crystal	space group	system	method	remark	Seebeck coefficient at 900 K (doping 1e+18 per cm³) [μV/K]	Seebeck coefficient at 900 K (doping 1e+19 per cm³) [μV/K]	Seebeck coefficient at 900 K (doping 1e+20 per cm³) [μV/K]	Seebeck coefficient at 900 K (doping 1e+21 per cm³) [μV/K]
Y6PdBr10	P-1, No. 2	conduction electrons	r2SCAN+SOC	The undoped crystal's own electrons and holes change the coefficient by 10 μV/K or more up to 10¹⁹ per cm³ at 600 K and up to 10²⁰ at 900 K, and the second set's often at heavier doping and lower temperature too. Those values hang on the gap, and on giving electrons and holes the same relaxation time. r2SCAN usually makes a gap too narrow. HSE06 gives these bands a gap of 0.72 eV	-225	-268	-281	-109